Calculated properties

compound & symmetry & functional & energy of mixing from ScMnCo2C and ScMnFe2C in the P4/mmm structure [meV/atom] \\
\hline
orthorhombic ScMnFeCoC & Pmmm, orthorhombic & PET-OMat-S (machine-learned potential) & -6.399 \\